SiO₂ (amorphous, free surface OH: 1.4 nm⁻²), etch step (*O)SiF3 + HF(g) + H2O(g) → *OH + H2O(g) + SiF4(g) (HF breaking the last Si-O back bond, with H2O as the proton's relay; once the site has reacted with 2 HF), scission of the 1.59 Å bond at the Si with starting bonds Si-F 1.56, 1.57, 1.58 Å and Si-O 1.59 Å, in-plane cell area 1.45 nm² | RPBE//r2SCAN+rVV10 (remark: not checked against measurements; a lower adsorbed state, with the proton already passed, may exist; one patch of a glass that a learned potential made; one site of one small amorphous model; the surface is metastable, as it has a lower form) | ΔE_ads of the co-adsorbed reactant pair (negative if favorable): -0.68 eV
Si(111) with one H on each top Si atom, etch step (*Si)SiH(OH)2 + HF(g) + H2O(g) → *SiH + H2O(g) + SiHF(OH)2(g) (HF breaking the last Si-Si back bond, with H2O as the proton's relay), 1.15 nm^2 surface supercell | ωB97M-V//r2SCAN+rVV10 (remark: not checked against measurements) | pre-reaction coadsorption energy of both molecules, negative when bound: -0.97 eV | energy of the separated products relative to the separated reactants: -1.40 eV | reaction energy to the adsorbed products, referenced to the separated reactants, excluding desorption: -1.92 eV | E_des of both gaseous products: 0.52 eV